Calculated properties

## As2CdCl2Ge2 (space group No. 164)
r2SCANh results
net magnetic moment μ: 0.00 μ_B/atom

## TiGeO4 (space group I-4m2)
HSE results
net magnetic moment μ: 0.00 μ_B/atom

## Hf-Nb-Tc compound Hf2Nb9Tc (space group No. 25)
r²SCAN results
net magnetic moment μ: 0.00 μ_B/atom

## Pb4Al6O12Te (space group I-43m)
r²SCAN results
net magnetic moment μ: 0.00 μ_B/atom

## C2NTi8 (space group No. 12)
r²SCAN results
net magnetic moment μ: 0.00 μ_B/atom

## gadolinium lutetium oxide (GdLu3O6) (space group No. 6)
r²SCAN results
remark: the magnetic order is undecided
net magnetic moment μ: 0.23 μ_B/atom

## ruthenium indium antimonide (Ru3In2Sb5) (space group No. 139)
r2SCAN+rVV10 results
net magnetic moment μ: 0.00 μ_B/atom

## GeSbSe (space group Pnna)
r2SCAN+D4 results
net magnetic moment μ: 0.00 μ_B/atom

## Mg2BeSiB2C2 (space group P3m1)
r²SCAN results
net magnetic moment μ: 0.00 μ_B/atom

## Sr4SiAs4 (space group P-43n)
r2SCAN+rVV10 results
net magnetic moment μ: 0.00 μ_B/atom

## Si2C (disilicon carbide) (space group No. 33)
r²SCAN results
net magnetic moment μ: 0.00 μ_B/atom

## Li2Ca5MgSc4O11 (space group R3m)
r²SCAN results
remark: the magnetic order is undecided
net magnetic moment μ: 0.03 μ_B/atom

## AuSbS2 (space group P3121)
r²SCAN results
net magnetic moment μ: 0.00 μ_B/atom

## indium aluminum bismuth antimonide (InAl4BiSb4) (space group No. 156)
r2SCANh results
net magnetic moment μ: 0.00 μ_B/atom

## Ca2Lu3N4 (space group C2/m)
r²SCAN results
remark: the magnetic order is undecided
net magnetic moment μ: 0.11 μ_B/atom

## Mg-Zr-Fe compound MgZrFe4 (space group No. 216)
r²SCAN results
net magnetic moment μ: 1.33 μ_B/atom

## Mg-Ni-Ga compound Mg4NiGa12 (space group No. 229)
r²SCAN results
net magnetic moment μ: 0.00 μ_B/atom

## As2Ga2OSr (space group No. 31)
r2SCANh results
net magnetic moment μ: 0.00 μ_B/atom

## FeCrW2N4 (space group P21/m)
r²SCAN results
net magnetic moment μ: 0.00 μ_B/atom

## MgPtGe (space group F-43m)
r²SCAN results
net magnetic moment μ: 0.00 μ_B/atom

## titanium molybdenum germanide (Ti3Mo2Ge3) (space group No. 193)
r²SCAN results
net magnetic moment μ: 0.00 μ_B/atom

## rubidium potassium oxide (Rb2K4O) (space group No. 139)
r²SCAN results
net magnetic moment μ: 0.00 μ_B/atom

## zirconium vanadium carbide (Zr2V2C3) (space group No. 12)
r²SCAN results
net magnetic moment μ: 0.00 μ_B/atom

## CuTiF6 (space group P2/c)
r2SCAN+U+rVV10 results
net magnetic moment μ: 0.00 μ_B/atom